When MoF6 adsorbed on hydroxylated monoclinic HfO2(001), with 7.6 bridging OH per nm² (coverage 0.95 per nm², intact) is calculated with RPA+rSE@PBEsol//r2SCAN+rVV10 (remark: not checked against measurements; at best metastable, as a reacted form is lower in r2SCAN+rVV10), the adsorption energy (negative if bound) is -1.43 eV.
We ran optB88-vdW on rev-vdW-DF2 geometries on an ordered monolayer of the thiol C6HF5S (R-SH → RS* + ½ H2, R = pentafluorophenyl) on bare Ir(111) (remark: not checked against measurements; a thicker slab probably binds a little more strongly; a small difference, which magnifies errors; at one density or more, a ring has leant over, and binds through its carbons) and found that its reaction energy per added molecule (on going from 2.62 to 3.14 per nm², negative if favourable) is -1.4 eV and its reaction energy per added molecule (on going from 3.14 to 3.93 per nm², negative if favourable) is -1.6 eV.
We ran r²SCAN on Si diffusion along the coherent interface of Rh(111) with Ru(0001) (matched at 1:1 surface cells, rotated by 0°, Ru strained by -0.6% and -0.6%) (remark: this method missed its lab check; an idealized interface) and found that its migration barrier of the pair of substitutional Si and a vacancy on Rh sites (along [-101]) is 1.00 eV and its migration barrier of the pair of substitutional Si and a vacancy on Rh sites (along [1-21]) is 1.00 eV.
When the tetragonal polymorph of Hf₀.₅Zr₀.₅O₂ (P42/nmc) with 3.12% of its cation sites taken by Si and 3.12% by Ce (stress-free, one quasi-random Hf15Zr15SiCeO64 cell) is calculated with HSE (remark: the same calculation in r2SCAN+rVV10 missed its lab check; the tetragonal cell is distorted, and is tetragonal only on average), the mean static permittivity (at fixed strain) is 29.1, the lowest principal static permittivity (at fixed strain) is 19.3, the middle principal static permittivity (at fixed strain) is 32.3 and the highest principal static permittivity (at fixed strain) is 35.8.